Relaxed structures from a DFT study of a Ga vacancy near the interface of pseudomorphic Al0.25Ga0.75N on GaN(0001)

They can include metastable forms and reference structures, such as a clean host or a free molecule. Learned potentials proposed many of the starting structures, and made any amorphous part.

A periodic cell (Al40Ga279N320, charge +4, net moment 1 μB), relaxed in HSE06:
639
Lattice="12.7344 11.0283 0 -12.7344 11.0283 0 0 0 25.7721" pbc="T T T"
N 0.002 1.838 0.711
N -4.774 4.594 0.716
N -1.587 4.596 0.717
N 1.591 4.589 0.715
N 4.781 4.585 0.709
N -6.366 7.349 0.671
N -0.001 7.349 0.672
N 6.376 7.347 0.665
N -3.18 7.354 0.721
N 3.186 7.351 0.734
N -11.137 10.105 0.71
N -7.958 10.104 0.712
N -4.771 10.103 0.716
N -1.595 10.109 0.719
N 1.599 10.105 0.739
N 4.778 10.107 0.735
N 7.971 10.109 0.71
N 11.147 10.107 0.71
N -9.549 12.862 0.666
N -6.364 12.862 0.711
N -3.18 12.861 0.674
N -0.002 12.867 0.719
N 3.185 12.867 0.672
N 6.372 12.87 0.716
N 9.555 12.867 0.669
N -4.773 15.617 0.711
N -1.586 15.618 0.716
N 1.592 15.617 0.72
N 4.778 15.619 0.718
N -3.177 18.38 0.71
N 0.004 18.377 0.668
N 3.186 18.379 0.713
Ga -3.181 3.671 1.329
Ga -0.001 3.67 1.34
Ga 3.186 3.662 1.323
Ga -4.78 6.436 1.33
Ga -1.589 6.433 1.334
Ga 1.578 6.425 1.317
Ga 4.796 6.421 1.308
Ga -9.548 9.187 1.34
Ga -6.367 9.181 1.329
Ga -3.185 9.189 1.348
Ga -0.011 9.178 1.316
Ga 3.192 9.185 1.339
Ga 6.389 9.178 1.309
Ga 9.563 9.187 1.335
Ga -11.136 11.945 1.325
Ga -7.962 11.944 1.325
Ga -4.77 11.944 1.327
Ga -1.596 11.948 1.336
Ga 11.142 11.947 1.325
Ga 1.596 11.962 1.316
Ga 4.776 11.964 1.318
Ga 7.972 11.951 1.324
Ga -6.361 14.695 1.335
Ga -3.179 14.695 1.326
Ga 0.001 14.704 1.347
Ga 3.186 14.701 1.334
Ga 6.371 14.709 1.342
Ga -4.767 17.456 1.32
Ga -1.58 17.461 1.326
Ga 1.59 17.463 1.329
Ga 4.781 17.463 1.33
Ga 0.006 20.21 1.325
N -3.178 3.678 3.296
N -0.002 3.672 3.303
N 3.186 3.67 3.291
N -4.772 6.436 3.296
N -1.581 6.44 3.309
N 1.576 6.424 3.298
N 4.801 6.415 3.282
N -9.547 9.184 3.299
N -6.363 9.183 3.294
N -3.176 9.191 3.315
N -0.01 9.183 3.295
N 6.397 9.179 3.282
N 9.565 9.184 3.296
N -11.138 11.944 3.289
N -7.959 11.943 3.289
N -4.769 11.941 3.293
N -1.586 11.942 3.314
N 7.967 11.949 3.293
N 11.144 11.945 3.29
N 1.594 11.958 3.295
N 4.776 11.966 3.299
N -6.357 14.693 3.296
N -3.176 14.696 3.292
N 0.005 14.695 3.314
N 3.185 14.69 3.309
N 6.371 14.709 3.305
N -4.765 17.455 3.287
N -1.581 17.455 3.291
N 1.595 17.454 3.294
N 4.779 17.455 3.296
N 0.008 20.211 3.289
N 3.198 9.182 3.368
Ga 3.195 7.281 3.845
Ga 1.557 10.129 3.834
Ga 4.844 10.135 3.845
Ga 0.004 1.829 3.917
Ga -4.768 4.6 3.921
Ga -1.59 4.596 3.924
Ga 1.591 4.573 3.915
Ga 4.787 4.569 3.91
Ga -6.367 7.349 3.927
Ga -3.184 7.35 3.927
Ga 6.39 7.34 3.907
Ga -0.003 7.357 3.935
Ga -11.137 10.104 3.919
Ga -7.957 10.103 3.92
Ga -4.779 10.105 3.924
Ga -1.596 10.109 3.935
Ga 7.99 10.112 3.91
Ga 11.159 10.107 3.915
Ga -9.549 12.855 3.92
Ga -6.365 12.853 3.915
Ga -3.188 12.864 3.923
Ga -0.002 12.868 3.935
Ga 3.178 12.866 3.935
Ga 6.386 12.879 3.916
Ga 9.562 12.87 3.921
Ga -4.767 15.615 3.914
Ga -1.59 15.621 3.922
Ga 1.595 15.624 3.927
Ga 4.775 15.623 3.926
Ga -3.169 18.373 3.914
Ga 0.008 18.377 3.923
Ga 3.186 18.377 3.922
N 0.003 1.839 5.881
N -4.771 4.597 5.885
N -1.582 4.617 5.894
N 1.595 4.598 5.886
N 4.783 4.583 5.879
N -6.367 7.342 5.889
N 3.202 7.311 5.872
N 6.381 7.346 5.878
N -3.174 7.355 5.894
N 0.021 7.397 5.94
N -11.136 10.106 5.881
N -7.954 10.103 5.883
N -4.765 10.102 5.89
N -1.558 10.105 5.932
N 1.611 10.098 5.859
N 4.822 10.115 5.873
N 7.978 10.111 5.88
N 11.155 10.109 5.879
N 0.019 12.834 5.931
N 3.156 12.824 5.941
N -9.549 12.863 5.883
N -6.366 12.856 5.879
N -3.185 12.861 5.887
N 6.37 12.864 5.887
N 9.558 12.875 5.886
N -4.77 15.618 5.879
N -1.583 15.608 5.888
N 1.595 15.609 5.893
N 4.763 15.603 5.895
N -3.172 18.373 5.88
N 0.008 18.373 5.885
N 3.186 18.372 5.885
Ga 3.223 9.168 5.979
Ga -3.177 3.687 6.514
Ga -0.004 3.669 6.505
Ga 3.188 3.663 6.505
Ga -4.774 6.435 6.517
Ga -1.588 6.45 6.526
Ga 1.59 6.419 6.493
Ga 4.814 6.406 6.483
Ga -9.547 9.184 6.514
Ga -6.368 9.183 6.515
Ga -3.182 9.186 6.519
Ga 0.046 9.234 6.525
Ga 6.413 9.174 6.483
Ga 9.578 9.182 6.501
Ga -11.141 11.94 6.512
Ga -7.959 11.937 6.511
Ga -4.781 11.939 6.514
Ga 1.577 11.885 6.525
Ga 11.15 11.944 6.51
Ga -1.611 11.955 6.523
Ga 4.789 11.957 6.493
Ga 7.975 11.952 6.505
Ga -6.354 14.687 6.502
Ga -3.181 14.702 6.513
Ga 0.006 14.699 6.519
Ga 3.173 14.692 6.527
Ga 6.372 14.713 6.507
Ga -4.751 17.449 6.507
Ga -1.578 17.453 6.512
Ga 1.597 17.456 6.517
Ga 4.772 17.453 6.516
Ga 0.012 20.213 6.512
N -3.172 3.704 8.475
N -0.013 3.68 8.469
N 3.183 3.685 8.472
N -4.76 6.444 8.476
N 4.81 6.426 8.454
N -1.533 6.516 8.491
N 1.592 6.454 8.461
N -9.549 9.18 8.475
N -6.364 9.179 8.474
N -3.15 9.198 8.483
N 6.397 9.171 8.454
N 9.576 9.178 8.465
N -11.147 11.948 8.471
N -7.964 11.943 8.471
N -4.785 11.938 8.473
N 4.762 11.939 8.462
N 11.14 11.946 8.47
N -1.633 11.969 8.481
N 7.96 11.951 8.472
N 3.145 14.609 8.491
N -6.35 14.69 8.467
N -3.185 14.709 8.473
N 0.011 14.665 8.482
N 6.365 14.717 8.471
N -1.58 17.447 8.471
N 1.596 17.436 8.476
N 4.766 17.433 8.476
N -4.767 17.461 8.469
N 0.01 20.21 8.471
N 0.238 9.472 8.664
N 1.467 11.597 8.664
Ga -0.005 1.827 9.112
Ga 1.567 4.533 9.116
Ga 4.807 4.525 9.113
Ga -4.768 4.614 9.115
Ga -1.584 4.627 9.116
Ga -6.374 7.341 9.111
Ga 6.405 7.336 9.127
Ga -3.18 7.363 9.127
Ga -11.138 10.105 9.111
Ga -7.961 10.102 9.112
Ga -4.789 10.106 9.117
Ga 8.045 10.119 9.112
Ga 11.168 10.109 9.111
Ga -9.555 12.85 9.11
Ga -6.376 12.846 9.114
Ga -3.234 12.888 9.122
Ga 6.413 12.921 9.117
Ga 9.57 12.886 9.109
Ga -4.768 15.624 9.115
Ga -1.596 15.622 9.117
Ga 1.588 15.612 9.126
Ga 4.755 15.603 9.117
Ga -3.164 18.369 9.112
Ga 0.009 18.374 9.111
Ga 3.182 18.372 9.114
Ga 3.208 6.95 9.223
Ga 0.056 7.391 9.171
Ga -1.657 10.188 9.161
Ga 5.141 10.292 9.224
Ga 3.181 12.798 9.171
Ga -0.101 12.878 9.161
N 1.214 10.325 9.266
N 1.453 10.188 10.678
N 3.173 7.35 11.048
N 4.774 10.12 11.048
N -0.005 1.843 11.064
N -4.779 4.598 11.066
N -1.595 4.611 11.065
N 1.59 4.611 11.06
N 4.764 4.609 11.06
N -6.375 7.349 11.061
N -3.19 7.356 11.074
N 0 7.369 11.079
N 6.364 7.357 11.062
N -11.149 10.114 11.065
N -7.965 10.113 11.065
N -4.794 10.114 11.068
N -1.632 10.136 11.081
N 7.947 10.114 11.059
N 11.141 10.115 11.064
N -9.559 12.874 11.059
N -6.382 12.869 11.066
N -3.209 12.877 11.068
N -0.046 12.883 11.081
N 3.17 12.855 11.079
N 6.356 12.86 11.061
N 9.546 12.873 11.057
N -4.784 15.631 11.066
N -1.607 15.631 11.068
N 1.584 15.621 11.074
N 4.761 15.614 11.066
N -3.188 18.383 11.064
N -0.004 18.381 11.061
N 3.178 18.375 11.067
Ga 3.18 9.193 11.594
Ga -3.188 3.679 11.714
Ga -0.012 3.672 11.706
Ga 3.178 3.668 11.718
Ga -4.791 6.435 11.717
Ga -1.616 6.432 11.726
Ga 1.556 6.418 11.75
Ga 4.813 6.42 11.744
Ga -9.558 9.191 11.701
Ga -6.386 9.186 11.714
Ga -3.227 9.188 11.72
Ga -0.079 9.193 11.68
Ga 6.401 9.168 11.744
Ga 9.56 9.191 11.705
Ga -11.147 11.948 11.713
Ga -7.973 11.946 11.714
Ga -4.797 11.95 11.722
Ga -1.641 11.973 11.747
Ga 1.55 12.012 11.68
Ga 7.967 11.956 11.717
Ga 11.139 11.951 11.713
Ga -6.368 14.7 11.708
Ga -3.197 14.713 11.723
Ga -0.019 14.738 11.72
Ga 3.173 14.724 11.726
Ga 6.364 14.716 11.708
Ga -4.764 17.459 11.722
Ga -1.591 17.471 11.716
Ga 1.585 17.471 11.716
Ga 4.769 17.464 11.713
Ga 0 20.219 11.713
Ga 4.772 11.986 11.75
N 3.143 9.214 13.527
N -0.005 3.684 13.642
N -9.558 9.191 13.643
N 0.001 9.175 13.614
N 9.54 9.195 13.643
N 1.606 11.952 13.614
N -6.378 14.713 13.645
N 6.36 14.704 13.643
N -3.188 3.647 13.665
N 3.176 3.649 13.666
N -4.812 6.452 13.668
N -1.567 6.46 13.667
N 1.554 6.457 13.67
N 4.794 6.464 13.669
N -6.375 9.156 13.668
N -3.193 9.194 13.651
N 6.352 9.16 13.669
N -11.12 11.969 13.666
N -7.998 11.968 13.667
N -4.757 11.969 13.672
N -1.638 11.973 13.68
N 4.737 11.968 13.67
N 7.981 11.968 13.664
N 11.106 11.969 13.665
N -3.194 14.676 13.672
N -0.009 14.708 13.651
N 3.173 14.667 13.668
N -4.815 17.486 13.668
N -1.57 17.482 13.668
N 1.555 17.479 13.668
N 4.798 17.475 13.666
N -0.008 20.186 13.666
Ga -0.006 1.841 14.294
Ga -4.782 4.597 14.296
Ga -1.596 4.597 14.298
Ga 1.583 4.588 14.303
Ga 4.767 4.592 14.303
Al -6.377 7.353 14.28
Ga -3.197 7.356 14.301
Al -0.012 7.362 14.273
Ga 3.17 7.37 14.275
Al 6.366 7.354 14.291
Ga -11.147 10.11 14.293
Ga -7.97 10.11 14.294
Ga -4.79 10.112 14.301
Ga -1.611 10.117 14.294
Ga 1.577 10.117 14.282
Ga 4.754 10.112 14.275
Ga 7.961 10.117 14.302
Ga 11.138 10.112 14.294
Al -9.559 12.866 14.279
Ga -6.381 12.871 14.298
Al -3.205 12.876 14.291
Ga -0.017 12.876 14.294
Al 3.169 12.87 14.273
Ga 6.37 12.876 14.304
Al 9.549 12.872 14.279
Ga -4.787 15.627 14.301
Ga -1.602 15.63 14.302
Ga 1.582 15.631 14.301
Ga 4.771 15.626 14.298
Ga -3.187 18.387 14.298
Al -0.006 18.385 14.28
Ga 3.178 18.385 14.294
N -0.006 1.878 16.242
N -4.812 4.578 16.243
N -1.566 4.583 16.243
N 1.556 4.586 16.244
N 4.797 4.586 16.245
N -6.373 7.353 16.169
N -3.19 7.389 16.245
N -0.006 7.365 16.155
N 3.176 7.404 16.218
N 6.36 7.357 16.17
N -11.118 10.095 16.242
N -7.995 10.095 16.243
N -4.751 10.095 16.247
N -1.624 10.093 16.236
N 1.617 10.094 16.219
N 4.727 10.089 16.218
N 7.979 10.095 16.244
N 11.105 10.095 16.242
N -9.557 12.872 16.168
N -6.375 12.907 16.245
N -3.192 12.87 16.175
N -0.003 12.9 16.236
N 3.169 12.863 16.156
N 6.358 12.9 16.245
N 9.543 12.87 16.167
N -4.813 15.611 16.246
N -1.568 15.607 16.247
N 1.556 15.607 16.245
N 4.798 15.604 16.244
N -3.19 18.418 16.245
N -0.006 18.382 16.169
N 3.178 18.416 16.243
Ga 1.577 6.446 16.848
Al -9.557 9.192 16.849
Al 3.174 9.195 16.85
Ga 4.757 11.952 16.848
Ga -3.189 3.671 16.856
Al -0.007 3.679 16.852
Ga 3.177 3.669 16.858
Ga -4.791 6.439 16.857
Ga -1.591 6.442 16.854
Ga 4.774 6.444 16.853
Ga -6.375 9.182 16.856
Al -3.191 9.192 16.851
Ga -0.007 9.186 16.857
Ga 6.357 9.186 16.852
Al 9.546 9.193 16.851
Ga -11.141 11.954 16.853
Ga -7.974 11.953 16.855
Ga -4.778 11.954 16.859
Ga -1.607 11.955 16.855
Ga 1.591 11.953 16.857
Ga 7.962 11.955 16.858
Ga 11.13 11.954 16.854
Al -6.374 14.708 16.853
Ga -3.191 14.7 16.86
Al -0.006 14.707 16.851
Ga 3.176 14.697 16.854
Al 6.361 14.707 16.852
Ga -4.787 17.469 16.86
Ga -1.588 17.469 16.857
Ga 1.579 17.47 16.855
Ga 4.776 17.468 16.855
Ga -0.005 20.213 16.853
N -0.003 3.68 18.738
N -9.555 9.191 18.737
N -3.185 9.193 18.738
N 3.177 9.194 18.734
N 9.545 9.192 18.738
N -6.373 14.708 18.74
N -0.004 14.703 18.738
N 6.363 14.704 18.739
N -3.187 3.641 18.806
N 3.179 3.642 18.808
N -4.811 6.453 18.807
N -1.561 6.456 18.805
N 1.557 6.458 18.799
N 4.799 6.458 18.803
N -6.371 9.153 18.807
N -0.002 9.157 18.804
N 6.358 9.157 18.802
N -11.115 11.968 18.805
N -7.996 11.968 18.806
N -4.748 11.968 18.809
N -1.627 11.967 18.805
N 1.62 11.964 18.804
N 4.736 11.964 18.799
N 7.986 11.968 18.808
N 11.106 11.968 18.805
N -3.188 14.669 18.809
N 3.179 14.664 18.805
N -4.814 17.483 18.809
N -1.564 17.481 18.808
N 1.556 17.48 18.807
N 4.804 17.479 18.807
N -0.005 20.182 18.805
Ga -0.003 1.847 19.413
Ga -4.786 4.592 19.416
Ga -1.589 4.594 19.414
Ga 1.58 4.595 19.413
Ga 4.777 4.594 19.415
Al -6.371 7.353 19.413
Ga -3.187 7.362 19.414
Al -0.003 7.355 19.414
Ga 3.178 7.364 19.417
Al 6.361 7.355 19.412
Ga -11.139 10.106 19.412
Ga -7.97 10.106 19.413
Ga -4.773 10.106 19.415
Ga -1.603 10.107 19.417
Ga 1.594 10.107 19.421
Ga 4.763 10.107 19.417
Ga 7.961 10.107 19.414
Ga 11.133 10.107 19.413
Al -9.555 12.867 19.412
Ga -6.373 12.875 19.415
Al -3.189 12.867 19.413
Ga -0.005 12.875 19.417
Al 3.179 12.866 19.414
Ga 6.362 12.875 19.414
Al 9.548 12.869 19.413
Ga -4.787 15.621 19.416
Ga -1.589 15.621 19.415
Ga 1.581 15.62 19.414
Ga 4.778 15.62 19.414
Ga -3.187 18.39 19.415
Al -0.003 18.382 19.412
Ga 3.18 18.389 19.414
N -6.369 7.351 21.302
N -0.001 7.354 21.303
N 6.364 7.354 21.302
N -9.553 12.867 21.3
N -3.185 12.865 21.302
N 3.181 12.864 21.304
N 9.549 12.867 21.301
N -0.001 18.38 21.3
N -0.002 1.877 21.369
N -4.81 4.577 21.372
N -1.562 4.578 21.37
N 1.557 4.58 21.37
N 4.805 4.579 21.371
N -3.185 7.39 21.37
N 3.181 7.392 21.374
N -11.112 10.091 21.368
N -7.993 10.09 21.369
N -4.744 10.09 21.371
N -1.624 10.09 21.373
N 1.623 10.09 21.376
N 4.739 10.091 21.374
N 7.988 10.091 21.37
N 11.109 10.091 21.369
N -6.369 12.903 21.371
N -0.001 12.902 21.373
N 6.363 12.903 21.371
N -4.809 15.605 21.371
N -1.56 15.604 21.371
N 1.558 15.603 21.37
N 4.805 15.604 21.37
N -3.185 18.418 21.37
N 3.182 18.417 21.37
Ga -3.185 3.668 21.973
Al -0.002 3.677 21.972
Ga 3.181 3.667 21.97
Ga -4.785 6.438 21.973
Ga -1.587 6.438 21.973
Ga 1.582 6.438 21.975
Ga 4.781 6.438 21.974
Al -9.552 9.19 21.972
Ga -6.369 9.181 21.972
Al -3.186 9.19 21.975
Ga -0.002 9.182 21.977
Al 3.182 9.191 21.98
Ga 6.366 9.183 21.974
Al 9.551 9.19 21.971
Ga -11.137 11.951 21.97
Ga -7.969 11.95 21.971
Ga -4.77 11.951 21.973
Ga -1.602 11.952 21.974
Ga 1.597 11.952 21.977
Ga 4.766 11.952 21.976
Ga 7.965 11.953 21.971
Ga 11.134 11.952 21.971
Al -6.368 14.703 21.972
Ga -3.184 14.695 21.973
Al -0.001 14.705 21.975
Ga 3.182 14.697 21.973
Al 6.365 14.705 21.974
Ga -4.783 17.466 21.97
Ga -1.584 17.465 21.971
Ga 1.583 17.465 21.972
Ga 4.781 17.466 21.973
Ga -0.001 20.21 21.97
N -3.183 3.637 23.932
N 3.183 3.635 23.929
N -0.001 3.676 23.869
N -4.808 6.453 23.933
N -1.558 6.453 23.933
N 1.559 6.453 23.938
N 4.808 6.452 23.936
N -6.366 9.149 23.931
N -9.55 9.188 23.867
N -3.183 9.189 23.871
N 0.001 9.152 23.941
N 3.184 9.19 23.882
N 6.367 9.152 23.936
N 9.553 9.189 23.866
N -11.109 11.965 23.929
N -7.993 11.965 23.929
N -4.74 11.964 23.932
N -1.626 11.966 23.934
N 1.626 11.964 23.941
N 4.742 11.965 23.939
N 7.994 11.968 23.93
N 11.109 11.967 23.929
N -6.366 14.702 23.867
N -3.182 14.662 23.932
N 0.001 14.702 23.871
N 3.184 14.664 23.933
N 6.367 14.704 23.87
N -4.808 17.479 23.929
N -1.556 17.478 23.93
N 1.559 17.478 23.931
N 4.81 17.479 23.932
N 0.001 20.177 23.928
Ga 0.001 1.841 24.524
Ga -4.779 4.593 24.528
Ga -1.587 4.592 24.528
Ga 1.587 4.587 24.525
Ga 4.78 4.586 24.521
Al -0.002 7.35 24.536
Al 6.372 7.349 24.531
Al -6.367 7.351 24.538
Ga -3.184 7.356 24.53
Ga 3.184 7.354 24.531
Ga -11.137 10.105 24.524
Ga -7.963 10.104 24.526
Ga -4.772 10.104 24.528
Ga -1.6 10.108 24.528
Ga 1.596 10.106 24.534
Ga 4.774 10.107 24.531
Ga 7.97 10.108 24.521
Ga 11.142 10.106 24.523
Al -9.551 12.862 24.534
Ga -6.367 12.867 24.524
Al -3.184 12.864 24.539
Ga -0.004 12.872 24.528
Al 3.184 12.869 24.537
Ga 6.371 12.873 24.526
Al 9.554 12.867 24.535
Ga -4.778 15.618 24.523
Ga -1.586 15.62 24.527
Ga 1.588 15.62 24.53
Ga 4.779 15.621 24.529
Ga -3.18 18.384 24.523
Al 0.002 18.379 24.536
Ga 3.184 18.384 24.527
